Task: estimate the PBEsol on rescaled r²SCAN geometries result for the Zn-O pair (Zn on Cu's site and interstitial O) in Cu [Fm-3m, No. 225] (supercell of 108 sites, d_pair = 1.98 Å, no host neighbors in common, CN(O–Cu) = 5) (remark: not checked against measurements).
Answer: binding energy (positive for attraction) 0.061 eV

Task: estimate the rev-vdW-DF2 result for the reaction Al(CH2CHCH2)(C2H5)2* → Al(CH2CHCH2)(C2H5)* + C2H5* on Al/Ni-terminated NiAl(110) (remark: this method puts whole depositions too far uphill).
Answer: reaction energy E_rxn, non-interacting separate adsorbates 0.10 eV

Q: What does r²SCAN+rVV10 give for pseudomorphic Pt on single-layer MoS2 (remark: this method missed its lab check on wetting)?
A: The wetting energy per atom for monolayer 1 (relative to unstrained bulk metal, negative if wetting is favorable) is 1.94 eV, the layer 2 addition energy per atom, relative to the equilibrium bulk metal is 0.36 eV, the layer 3 addition energy per atom, relative to the equilibrium bulk metal is 0.20 eV, the surface energy change Δγ at 1 ML, with the film metal referenced to its bulk is 3.56 J m⁻² and the E_b per atom at 1 ML vs. free atoms (positive = bound) is 4.17 eV.

Task: estimate the PBEsol on r²SCAN geometries result for an N vacancy (4.2 Å into the electrode from the electrode's outer plane; nearest its centre are Ti at 2.1 Å, Ti at 2.2 Å and Ti at 2.2 Å) in a stack of metal-insulator-metal stack of monoclinic (010) HfO2 with (001) TiN electrodes and an additional oxygen dose of 3.7 × 10¹⁴ atoms/cm² (remark: atoms' shifts narrowly missed their lab check; one small model of the interface).
Answer: change in initial-state Ti 2p binding energy caused by the defect at one atom 2.1 Å from its centre -0.27 eV, average initial-state Ti 2p BE shift due to the defect for the 4 atoms in the lower-valued of 2 groups 2.2 Å from its center -0.33 eV, defect-induced initial-state Ti 2p binding-energy shift for one atom 2.2 Å from the defect center (higher-valued of 2 site types at that distance) -0.28 eV, defect-induced N 1s BE shift without final-state effects (mean of 2 atoms 2.9 Å from the defect center) 0.06 eV, average initial-state N 1s BE shift due to the defect for the 7 atoms in the lower-valued of 2 groups 3.0 Å from its center 0.05 eV and defect-induced initial-state N 1s binding-energy shift for one atom 3.0 Å from the defect center (higher-valued of 2 site types at that distance) 0.11 eV

Q: What does DFT (r2SCAN) give for Cl on the Si site at the (114)[1-10] symmetric tilt grain boundary in C11b MoSi2 (solute concentration at the boundary of 1 atom/0.81 nm²) (remark: not checked against measurements; the host has moments that may be an artifact; the fracture surfaces are metastable)?
A: The Rice-Wang ΔW_sep per solute, most favorable free-surface site on either side of the fracture (< 0 embrittling) is -4.25 eV, the W_sep(segregated) − W_sep(clean), solute at the lowest-energy site on either fracture surface is -0.84 J m⁻² and the energy to transfer the solute from a substitutional site in bulk MoSi2 to its most stable site on either fracture surface is -6.32 eV.

Task: estimate the DFT-PBEsol result for Si at the coherent interface of Rh(111) with Ru(0001) (one solute atom per 0.75 nm², matched at 1:1 surface cells, rotated by 0°, Ru strained by -0.6% and -0.6%) (remark: the same calculation in r2SCAN missed its lab check; an idealized interface, with no sites tried inside the Ru; the conductor would break within itself first).
Answer: Rice-Wang ΔW_sep per solute, solute retained on the cleaved Rh surface (< 0 embrittling) -0.61 eV

Task: estimate the DFT-PBEsol result for a single W adatom on Ru(0001) with Si in a quarter of its top layer (remark: the added element's arrangement is assumed).
Answer: energy change on exchange with a surface atom -0.493 eV

Q: What does LDA on r²SCAN+rVV10 geometries give for a free-standing (211) film of 5 cation layers cut from antipolar orthorhombic (Pbca) HfO2 (indexed on a 10.0 × 5.2 × 5.0 Å cell, at +3% biaxial strain, bare) (remark: not checked against measurements)?
A: The surface energy (mean of both faces, relative to the equally strained crystal) is 1.58 J m⁻², the total energy minus that of the strain-free bulk P21/c structure is 604.7 meV per cation, the total energy of the uncleaved crystal at matching strain relative to that of undeformed monoclinic bulk (space group P21/c) is 135.4 meV per cation and the absolute difference in E_vac between the top and bottom surfaces is 0.62 eV.

Q: What does r²SCAN+rVV10 give for the reaction SiMe2(NMe2)2 → C6H17N2Si* + H* (by C-H scission; SiMe2(NMe2)2 = bis(dimethylamino)dimethylsilane) on bare Mo(110) surface (1.12 nm² surface unit cell) (remark: this method missed its lab check on barriers; crowded by its periodic images)?
A: The activation barrier from the adsorbed state is 0.31 eV.

Task: estimate the LDA on r²SCAN+rVV10 geometries result for a slab model of the tetragonal Hf0.5Zr0.5O2 (110) surface (P42/nmc, free-standing, 6 cation layers) (3.6 × 3.6 × 5.2 Å cell setting, Hf/Zr ordered in alternate layers, substitutional NH on 2 O site(s) per 26 Å² of each surface) (remark: not checked against measurements; it may have no barrier to the lower form; only metastable).
Answer: surface energy (mean of both faces, relative to the crystal and free NH3 and H2O at 0 K) 3.10 J m⁻², energy above the monoclinic bulk (space group P21/c), with NH3 and H2O referenced to the free molecules at 0 K 929.7 meV per cation and reaction energy relative to the bare film per O replaced by NH, with NH3 consumed and H2O released (negative if favorable) 0.744 eV

Q: What does transition-state theory on HSE06-D3(BJ)//r²SCAN+rVV10 give for the reaction C6H6N* + H2O → aniline + OH* at a full inhibitor layer of aniline (bound by aniline + OH* → C6H6N* + H2O; 4.5 per nm²) on amorphous Al2O3 with 7.2 OH per nm² (1.11 nm² cell, gas at 10 Pa) (remark: r2SCAN+rVV10 missed its lab check on layers' densities and losses; a higher saddle may lie on the way; one patch of a glass that a learned potential made; the slab has a lower form)?
A: The Arrhenius parameter E_a for the rate constant from the adsorbed state at 250 °C is 1.25 eV, the base-10 logarithm of the unimolecular rate constant from the adsorbed state in s⁻¹ at 250 °C is 1.1, the log10 of the rate constant of the reverse reaction in s⁻¹ at 250 °C is 4.1 and the log10 of the reactive uptake coefficient at 250 °C is -8.5.

Task: estimate the HSE06 on r²SCAN geometries result for germanium (space group Fd-3m) with a substitutional aluminum concentration of 1.4×10²¹ atoms/cm³ (3.12 at.%) (periodic arrangement of neutral dopant atoms, undoped bulk r2SCAN cell dimensions, without spin-orbit coupling, E_CBM evaluated at L) (remark: this method missed its lab check; the band edge that is followed isn't the host's outermost in this method).
Answer: calculated change in E_g on adding as many holes to the undoped host in jellium -0.017 eV

Task: estimate the B2GP-PLYP-D3(BJ)//ωB97X-D3(BJ) result for gaseous MoO2Cl⁻ (triplet, anion of: chlorodioxomolybdenum) (remark: the singlet is spin-contaminated, so the true gap may differ much; a ground state's spin is unsure).
Answer: E(singlet) − E(triplet) 0.06 eV

Q: What does ωB97M-V/SMD//B3LYP-D4 give for aqueous Si(OH)2-NH in the ring Si(OH)2NH(SiH2NH)3 (reactant state, dash marks the bond to be attacked)?
A: The Si(central)–N(leaving) Wiberg index is 0.78, the IAO charge on the central Si atom is 1.86 e, the charge of the departing N atom in the intrinsic atomic orbital basis is -1.21 e, the HOMO energy is -9.544 eV and the E_LUMO (possibly a diffuse state) is 0.787 eV.

Q: What does DFT (r2SCAN) give for a Ga atom (bonded to 4 O; 3.97 Å from the defect) at an O vacancy (charge 0; the missing O was bonded to 1 Ga and 2 Zn; nearest metals Ga at 1.4 Å, Zn at 1.6 Å, Zn at 2.4 Å, Zn at 3.2 Å and In at 3.5 Å) in low-density amorphous structure of InGaZnO4 at 5.24 grams per cubic centimetre (remark: not checked against measurements; a learned potential made the glass; with the core hole its sign may differ)?
A: The Ga 1s binding energy shift without final-state effects, relative to the Ga average in the defect-free film is -0.12 eV and the ΔE_B(Ga 1s, initial state) with respect to the same site in the defect-free cell is 0.05 eV.

Task: estimate the r²SCAN+rVV10 result for atomic N adsorbed on β-Si3N4(0001) carrying NH2 (6.0 per nm²) and NH (6.0 per nm²) (adsorbate loading of 0.67 per nm²) (remark: at best metastable, as a reacted form is lower in r2SCAN+rVV10; a bond of the surface opens).
Answer: closest bonding distance of adsorbate N to surface Si 1.74 angstrom, shortest bond length between adsorbate N and surface N 1.34 angstrom and shortest N-H···N hydrogen bond length, from surface H to acceptor N 2.04 angstrom